Simulation summary

Q: What does DFT-r2SCAN give for Ni$_{5}$PdGe$_{3}$ (Amm2) (remark: doubtful: it relaxed to a cell whose proportions differ from the given one's by over 8%)?
A: The formation energy is -0.31 eV/atom.

Q: What does DFT-HSE06 give for Ca$_{3}$Al$_{2}$In$_{4}$ (C2/m)?
A: The formation energy is -0.38 eV/atom.

Q: What does DFT (LDA) give for HgIrF$_{6}$ (R$\bar{3}$) (remark: doubtful: it includes the strain energy of another functional's geometry)?
A: The formation energy is -1.73 eV/atom.

Q: What does DFT-r2SCAN give for PbHg$_{3}$S$_{3}$Te (R3m)?
A: The formation energy is -0.19 eV/atom.

Task: estimate the DFT-HSE06 result for Ta$_{2}$W$_{6}$NbCr (Amm2) (remark: doubtful: it includes the strain energy of another functional's geometry).
Answer: formation energy 0.08 eV/atom

Task: estimate the BEEF-vdW result for LaCuSb (P63/mmc).
Answer: formation energy -0.80 eV/atom

Task: estimate the revTPSS result for Ta$_{2}$CrAg (P4/mmm).
Answer: formation energy 0.21 eV/atom

Task: estimate the r²SCAN+D3(BJ) result for HfSn$_{4}$S$_{8}$Se$_{2}$ (C2/m).
Answer: formation energy -0.77 eV/atom

Task: estimate the SG4 result for ZnIn2SnAs4 (I-42m).
Answer: formation energy -0.12 eV/atom

Task: estimate the PET-OMAD-S (machine-learned potential) result for ScHfSb (P4/nmm).
Answer: formation energy -0.73 eV/atom

Q: What does r²SCAN+rVV10 give for C$_{12}$H$_{10}$Br$_{2}$ZnN$_{2}$O$_{4}$ (P$\bar{1}$) (remark: doubtful: it includes the strain energy of another functional's geometry)?
A: The formation energy is -0.44 eV/atom.

Task: estimate the optB88-vdW result for Au2CuPbTe4 (I-42m) (remark: doubtful: it includes the strain energy of another functional's geometry).
Answer: formation energy -0.04 eV/atom

Task: estimate the SevenNet-0 (machine-learned potential) result for Zr$_{4}$Ru$_{2}$NiGa (R$\bar{3}$m).
Answer: formation energy -0.53 eV/atom

Q: What does DFT-PBEsol give for Y$_{3}$TiCo$_{8}$ (R3m)?
A: The formation energy is -0.20 eV/atom.

Q: What does DFT-r2SCAN give for MgRhF$_{6}$ (P$\bar{3}$)?
A: The formation energy is -2.36 eV/atom.

Task: estimate the DFT-HSE06 result for BeZn3S4 (P-43m).
Answer: formation energy -0.98 eV/atom

Task: estimate the RPA@r²SCAN result for Nb$_{2}$MoNi (Fm$\bar{3}$m) (remark: doubtful: it includes the strain energy of another functional's geometry).
Answer: formation energy -0.03 eV/atom

Task: estimate the DFT-HSE06 result for CuAgCdSiSe$_{2}$Te$_{2}$ (C2).
Answer: formation energy -0.38 eV/atom

Q: What does DFT-HSE06 give for YAuOSe (Cmme)?
A: The formation energy is -2.07 eV/atom.

Q: What does SCAN give for CsSrCaO6Cl (R3) (remark: doubtful: it includes the strain energy of another functional's geometry)?
A: The formation energy is -1.26 eV/atom.

Task: estimate the DFT-PBEsol result for Ge$_{5}$SiC$_{4}$ (Imm2).
Answer: formation energy 0.86 eV/atom

Task: estimate the DFT (LDA) result for NbSn$_{2}$S$_{3}$Te$_{2}$Se (Cm) (remark: doubtful: it includes the strain energy of another functional's geometry).
Answer: formation energy -0.36 eV/atom

Task: estimate the DFT-r2SCAN result for NiGe (I4/mmm).
Answer: formation energy -0.15 eV/atom

Task: estimate the MACE-MPA-0+D3(BJ) (machine-learned potential) result for TeAsI (C2).
Answer: formation energy -0.24 eV/atom